Simulation summary

## ordered Ge1.5Sn0.5SiN4 (space group Pm)
PET-OMat-S+D3(BJ) (machine-learned potential) results
volume: 12.4 Å^3/atom

## HfWO4 (space group Cmmm), (100) surface, 6.8 Å film
r²SCAN results
workfunction: 4.36 eV

## schafarzikite-type zinc antimonite, Va_O (q = 0) defect (next to 2 Sb and 1 Zn), 28-atom simulation cell, with respect to the elemental phases
revPBE results
remark: doubtful: it includes the strain energy of another functional's geometry
defect formation enthalpy ΔHf: 2.64 eV

## MoTaS2Se2 (space group P-6m2), Se_Mo (q = 0) defect, 24-atom simulation cell, with respect to the elemental phases
PBE+D3(BJ) results
defect formation enthalpy ΔHf: 4.77 eV

## BiPdSb (space group P-1), (100) face, 8.0 Å thick layer
GGA-PBE results
average DOS within approximately ±0.2 eV of the Fermi level: 0.510 states/eV per atom

## LiLa5Si4 (space group Amm2)
MACE-MPA-0 (machine-learned potential) results
ΔEf: -0.53 eV atom⁻¹

## copper diphosphide (space group P2_1/c), (110) face, 7.1 Å thick layer
GGA-PBEsol results
surface energy per unit area: 0.83 J/m²

## ordered AlP0.5As0.5 (space group P-4m2)
GGA-PBEsol results
volume: 21.7 Å^3/atom

## Ge6SiC3 (space group Cm)
PBE+D3(BJ) results
remark: doubtful: it includes the strain energy of another functional's geometry
ΔE_mix vs. Cm Ge3Si2 and Cm Ge3C2: -20.17 meV atom⁻¹

## Bi3SbTe6, neutral Te vacancy (site 4 of 6) in a sheet, 20-atom cell
PBEsol+D3(BJ) results
CBM depth below vacuum: 4.45 eV

## Cd3S2Se (space group P3m1), (11-20) face, 8.5 Å thick layer
LDA results
remark: doubtful: it includes the strain energy of another functional's geometry
surface energy per unit area: 0.45 J/m²

## aluminium antimonide, film, in (100) orientation,, thickness of about 14 Å, with substitution of the outermost Sb by P
PW91 results
workfunction: 4.40 eV

## Ba4Cl5F3 (space group Pm)
r2SCAN+rVV10 results
ΔEf: -3.45 eV atom⁻¹

## Bi2Se (space group P-3m1), Cl_Se defect (6-fold site), site fraction 1/12
GGA-PBEsol results
substitutional energy: -1.02 eV

## ordered Ge0.5Si2.5N4 (space group Pm), Va_N (q = 0) defect (site 1 of 8), calculated in a cell of 28 atoms
LAK results
net spin magnetic moment per cell: 1 Bohr magnetons
maximum local spin moment: 0.245 Bohr magnetons

## TiCs2BrI2Cl3 (space group Cm)
HSE06+D3(BJ)-ATM results
theoretical energy band gap: 1.60 eV

## ordered Sc0.5Al0.5N (space group Pmmn), (010) face, 8.7 Å thick layer
PET-OMat-S (machine-learned potential) results
surface energy per unit area: 0.97 J/m²

## 6H-cadmium diiodide (space group P3m1), nanosheet, 3 layers thick
r2SCAN+D4 results
theoretical energy band gap: 2.72 eV
expt.: bulk CdI2 (phase not stated): band gap = 3.5 eV

## beta-tin-type indium monoantimonide (space group I-4m2)
PBE+D3 results
remark: doubtful
average DOS within approximately ±0.4 eV of the Fermi level: 0.449 states/eV per atom

## Ga2InAs2Sb (space group P3m1)
GGA-PBE results
bulk modulus B0: 48 GPa

## CaFe2PAs (space group I4mm)
GGA-PBE results
average DOS within approximately ±0.4 eV of the Fermi level: 0.580 states/eV per atom

## ordered MgSe0.25Te0.75 (space group P-4m2), P_Se defect, site fraction 1/4
GGA-PBEsol results
net spin magnetic moment per cell: 1.001 Bohr magnetons
maximum local spin moment: 0.262 Bohr magnetons

## Cs2PbGeI4Br2 (space group I4/mmm)
GGA-PBEsol results
remark: doubtful: the cell and its end members may not have kept one structure
ΔE_mix vs. Fm-3m Cs2PbGeI6 and Fm-3m Cs2PbGeBr6: 4.060 meV atom⁻¹

## rutile germanium(IV) oxide, (110) face, 15.7 Å thick layer
PBE+D3(BJ) results
theoretical Eg^dir: 1.486 eV
expt.: bulk GeO2 (rutile, P42/mnm): band gap = 4.68 eV

## HfMoSi2C4 (space group P3m1), W substituting for Mo, 1 in 4
r²SCAN results
substitutional energy: 0.02 eV

## TiAsTe (space group Immm), (100) surface, 5.3 Å film
GGA-PBEsol results
theoretical energy band gap: 0.00 eV

## calcium difluoride (space group Fm-3m), (111) face, 12.6 Å thick layer
r2SCAN+D4 results
CBM depth below vacuum: 0.88 eV

## SiGeN2O (space group P21), As substituting for O, 25% As
GGA-PBEsol results
remark: doubtful: the cell isn't fully relaxed
net spin magnetic moment per cell: 1 Bohr magnetons
maximum local spin moment: 0.374 Bohr magnetons

## Ga3AlAs4 (space group Cm), (010) surface, 6.1 Å film
HSE06@PBE results
theoretical energy band gap: 0.92 eV
expt.: Ga0.75Al0.25As (alloy, F-43m): band gap = 1.81 eV (film, 300 K, direct, reflectivity)

## FeVSb (space group F-43m)
GGA-PBE results
theoretical energy band gap: 0.35 eV

## W3Nb (space group Cmmm)
r²SCAN results
average DOS within approximately ±0.2 eV of the Fermi level: 0.368 states/eV per atom
average Fermi velocity: 7.574 10⁵ m/s

## YSc2In2N5 (space group Immm), Si substituting for N (next to 2 In and 4 Sc), 4% Si
r²SCAN results
remark: doubtful
theoretical largest eigenvalue gap in the neighborhood of the Fermi level: 0.421 eV